DFT results

Q: What does r2SCAN, against HSE06's band edges give for Ni on Cu's site in Cu2ZnSiSe4 (Pmn21)?
A: The defect's donor level, below the conduction-band bottom is 1.18 eV, the defect's deepest level, from the nearer band edge is 0.50 eV, the defect's acceptor level, above the valence-band top is 1.56 eV, the defect's classical barrier to capture is 2.46 eV and the peak energy of the acceptor's emission is 1.06 eV.

Task: estimate the r2SCAN meta-GGA result for YCo4B4 (P42/nmc) (remark: the magnetic order is undecided).
Answer: net moment 0.00 μB per atom

Q: What does r2SCAN meta-GGA give for a (11$\bar{1}$) slab of Cd5 O6 Zn1 (C2/m)?
A: The surface energy is 1.05 J/m².

Q: What does RPBE give for a (111) slab of Bi1 La1 Pb6 (Fm$\bar{3}$m) (slab: large)?
A: The adsorption energy of H by RPBE is 0.42 eV, the adsorption energy of CO by RPBE is -0.49 eV and the adsorption energy of H less that of CO by RPBE is 0.91 eV.

Task: estimate the r2SCAN meta-GGA result for ordered NiCuGa$_{0.25}$Al$_{1.75}$ (P4mm).
Answer: bulk modulus 156 GPa

Q: What does r2SCAN meta-GGA give for Hf2Zr4Ru5Pt2 (I4/mmm)?
A: The energy of formation is -0.83 eV per atom.

Task: estimate the BEEF-vdW, on RPBE's structures result for a (312) slab of ordered TiGe$_{0.25}$Si$_{1.75}$ (I2$_1$2$_1$2$_1$).
Answer: adsorption energy of H by BEEF-vdW -0.17 eV, adsorption energy of N by BEEF-vdW -1.36 eV and adsorption energy of H less that of N by BEEF-vdW 1.19 eV

Task: estimate the HSE06 hybrid DFT result for Bi1 In1 Lu2 S6 (C2/m).
Answer: calculated band gap 2.50 eV

Task: estimate the r2SCAN meta-GGA result for O6 Ru2 Ti1 (Cmmm).
Answer: calculated band gap 0.00 eV

Q: What does r2SCAN meta-GGA give for La3 O8 (Cm) (remark: the magnetic order is undecided)?
A: The largest atomic moment is 0.32 μB, the magnetisation is 0.07 T and the lead of parallel spins over the best other order is 0.0 meV per magnetic atom.

Q: What does r2SCAN+rVV10 give for Al1 Cu1 P4 (P4$_1$)?
A: The bulk modulus is 93 GPa.

Q: What does r2SCAN meta-GGA give for Ba4 O1 Sb2 (P4/nmm)?
A: The density is 4.97 g/cm³ and the cohesive energy is 4.01 eV/atom.

Task: estimate the r2SCAN meta-GGA result for Cs1 O6 W2 (Cmmm).
Answer: energy of formation -2.32 eV per atom

Task: estimate the band alignment in G0W0 (on r2SCAN's bands) result for a (001) slab of B1 Cs1 P4 Si3 (P2$_1$/m).
Answer: ionisation energy by G0W0 3.64 eV and electron affinity by G0W0 at the most stable face 3.41 eV

Q: What does r2SCAN+rVV10 give for Ga2 Se5 Sr2 (Pbca)?
A: The density is 4.97 g/cm³, the energy above competing phases is 11 meV/atom and the cohesive energy is 4.09 eV/atom.

Q: What does r2SCAN meta-GGA give for O7 Sn1 V2 (P2$_1$)?
A: The shear modulus is 25 GPa and the Young's modulus is 63 GPa.